First-principles data

LAK on r²SCAN geometries gives an O atom (bonded to 2 In and 2 Zn; 3.90 Å from the defect) at an O vacancy (charge 0; the missing O was bonded to 1 In, 1 Ga and 2 Zn; nearest metals In at 1.7 Å, Ga at 1.7 Å, Zn at 2.4 Å, Zn at 2.8 Å and In at 3.6 Å) in am-InGaZnO₄ (remark: such values missed their lab check; a learned potential made the glass) a quadrupole coupling C_Q of ¹⁷O of 2.58 MHz.